Simulation summary

When NbN (hexagonal) is measured, the density is 8.4 g/cm³. Within PBE, niobium mononitride [No. 186] is found to have a density of 6.752 g/cm3, a mean NN distance of 1.979 angstrom, a cell length a of 3.183 angstrom, a unit cell dimension c of 5.995 angstrom and a shortest interatomic distance involving Nb of 1.979 angstrom.

Sn2PbSi [P-4m2] was studied in r2SCAN, where its density equals 6.058 g/cm3, its mean NN distance equals 2.713 angstrom, its cell length a equals 4.475 angstrom, its unit cell dimension c equals 6.470 angstrom and its average distance from the Pb site to its 4 nearest neighbors equals 2.868 angstrom.

Within PBEsol, AgAuSc2O4 [No. 187] is found to have a density of 7.037 g/cm3, a mean NN distance of 2.056 angstrom, a cell length a of 3.203 angstrom, a unit cell dimension c of 12.18 angstrom and an average distance from the Sc site to its 6 nearest neighbors of 2.105 angstrom.

Experimentally, Sn (I41/amd) has a density of 7304 kg/m³ (293 K). Within r2SCAN, Sn [R-3] is found to have a density of 6.261 g/cm3, a mean NN distance of 2.868 angstrom, a cell length a of 11.38 angstrom, a unit cell dimension c of 6.735 angstrom and a shortest interatomic distance involving Sn of 2.868 angstrom.

Within PBE, Sr2RuZrO6 [No. 87] is found to have a density of 5.792 g/cm3, a mean NN distance of 2.138 angstrom, a cell length a of 5.705 angstrom, a unit cell dimension c of 8.166 angstrom and an average distance from the Zr site to its 6 nearest neighbors of 2.085 angstrom.

Within PBEsol, GeSiO4 [I-4m2] is found to have a density of 4.710 g/cm3, a mean NN distance of 1.802 angstrom, a cell length a of 3.621 angstrom, a unit cell dimension c of 8.856 angstrom and an average distance from the Ge site to its 6 nearest neighbors of 1.878 angstrom.

Within PBE+D3(BJ), SnPtS2Se2 [Pm] is found to have a density of 6.963 g/cm3, a mean NN distance of 2.483 angstrom, a cell length a of 5.358 angstrom, a b-axis length of 3.723 angstrom, a unit cell dimension c of 6.407 angstrom and a β (conventional cell) of 90.81 degrees.

CuPt-type In0.5Ga0.5P was studied in PBEsol, where its density equals 4.507 g/cm3, its mean NN distance equals 2.402 angstrom, its cell length a equals 3.999 angstrom, its unit cell dimension c equals 19.68 angstrom and its average distance from the P site to its 4 nearest neighbors equals 2.454 angstrom.